Calculated properties

C5H8Te3 (C2/c) by TASK -> hole mass (harmonic mean over directions) 1.915 m_e